DFT results

The reaction O-H* + Si(nPr)Cl3 → O-Si(nPr)Cl2* + HCl (Si(nPr)Cl3 = trichloro(propyl)silane) on OH-terminated amorphous HfO2 (6.7 OH nm⁻²) (1.19 nm² cell, gas at 10 Pa) was studied in transition-state theory on HSE06-D3(BJ)//r2SCAN+rVV10 (remark: r2SCAN+rVV10 missed its lab check on sticking probabilities; a higher saddle may lie on the way; one patch of a glass that a learned potential made; other bonds change too; the saddle may be that of another motion), where its decadic logarithm of the reverse reaction rate constant, k in s⁻¹, at 250 °C equals 4.5 and its log10 of the reaction probability at 250 °C equals -0.2.
The reaction HfI4 → HfI3* + I* at a full inhibitor layer of butylphosphonic acid (bound by BuPO3H2 → PC4H10O3* + ½ H2; 5.4 per nm²) on bare Cu(111) (1.48 nm² cell, gas at 10 Pa) was studied in transition-state theory on rev-vdW-DF2//r2SCAN+rVV10 (remark: not checked against measurements; a higher saddle may lie on the way; a product has no bond to the surface, and might desorb; a surface atom is drawn up, over an unknown barrier; an inhibitor lifts off the surface, over an unknown barrier; an unconfirmed saddle; includes a rearrangement of the surface; the inhibitors move aside, over an unknown barrier; with estimated vibrations), where its decadic logarithm of the reverse reaction rate constant, k in s⁻¹, at 250 °C equals 7.3.
Within transition-state theory on optB88-vdW//r2SCAN+rVV10, the reaction AlCl3 → AlCl2* + Cl* at a full inhibitor layer of (dimethylamino)trimethylsilane (bound by SiMe3(NMe2) → SiC5H14N* + ½ H2; 2.0 per nm²) on clean Mo(110) (1.54 nm² cell, gas at 10 Pa) (remark: not checked against measurements; a higher saddle may lie on the way; other bonds change too; the inhibitors move aside, over an unknown barrier; with estimated vibrations) is found to have a decadic logarithm of the reverse reaction rate constant, k in s⁻¹, at 250 °C of 7.3.
The reaction Ge-H* + RuO4 → Ge-(RuO4·H)* on Si0.5Ge0.5(100) with Si–Ge dimers each carrying OH on the Si and H on the Ge, the OH alternating sides along the row (1.22 nm² cell, gas at 10 Pa) was studied in transition-state theory on optB88-vdW//r2SCAN+rVV10 (remark: r2SCAN+rVV10 missed its lab check on sticking probabilities; a lower, reacted state exists; its electronic state is in doubt; one random arrangement of the alloy), where its decadic logarithm of the reverse reaction rate constant, k in s⁻¹, at 250 °C equals -6.3 and its log10 of the reaction probability at 250 °C equals 0.0.
The reaction MoO2Cl2 → MoO2Cl* + Cl* at a full inhibitor layer of 2,2,6,6-tetramethyl-3,5-heptanedione (enol) (bound by Hthd → C11H19O2* + ½ H2; 1.7 per nm²) on clean (100)-oriented TiN surface (1.78 nm² cell, gas at 10 Pa) was studied in transition-state theory on rev-vdW-DF2//r2SCAN+rVV10 (remark: not checked against measurements; from a constrained structure, not a true saddle; its electronic state is in doubt; the rate leaves out the wait in a deeper state, so may be far too fast; the top may be a constrained point on the way into the layer; with estimated vibrations), where its decadic logarithm of the reverse reaction rate constant, k in s⁻¹, at 400 °C equals -6.1 and its log10 of the reaction probability at 400 °C equals -0.2.
Within transition-state theory on optB88-vdW//r2SCAN+rVV10, the reaction C5H15N2Si* → CH3* + C4H12N2Si* at a full inhibitor layer of tris(dimethylamino)(methyl)silane (bound by SiMe(NMe2)3 → SiC5H15N2* + C2H6N*; 1.3 per nm²) on clean W(110) (1.48 nm² cell) (remark: r2SCAN+rVV10 missed its lab check on layers' densities and losses; a higher saddle may lie on the way; the products may lie far above their lowest places; with estimated vibrations) is found to have a decadic logarithm of the reverse reaction rate constant, k in s⁻¹, at 250 °C of 12.1.
Within transition-state theory on optB88-vdW//r2SCAN+rVV10, the reaction Mo(NMe2)3* + H2 → MoH(NMe2)2* + HNMe2 on methylated amorphous SiO2 (a model of SiOCH), with 2.8 Si-CH3 and 1.4 OH per nm², carrying the product of O-H* + Mo(NMe2)4 → O-Mo(NMe2)3* + HNMe2 (1.45 nm² cell, gas at 10 Pa) (remark: not checked against measurements; a structure isn't fully relaxed; one patch of a glass that a learned potential made; the reference surface isn't in its lowest form; the reference surface relaxed to a lower form; the slab may have a lower form) is found to have a decadic logarithm of the reverse reaction rate constant, k in s⁻¹, at 250 °C of 3.8, an activation energy from the local Arrhenius slope for gaseous product desorption at 250 °C of 0.77 eV and a log10 k in s⁻¹ for the product desorption step at 250 °C of 10.0.
Within transition-state theory on rev-vdW-DF2//r2SCAN+rVV10, the reaction O-H* + Hf(OiPr)4 → O-Hf(OiPr)3* + iPrOH (Hf(OiPr)4 = tetraisopropoxohafnium) on OH-terminated amorphous Al2O3 (7.2 OH nm⁻²) (2.22 nm² cell, gas at 10 Pa) (remark: this method missed its lab check on sticking probabilities; a lower path may exist; one patch of a glass that a learned potential made; the slab has a lower form) is found to have a decadic logarithm of the reverse reaction rate constant, k in s⁻¹, at 250 °C of 9.9.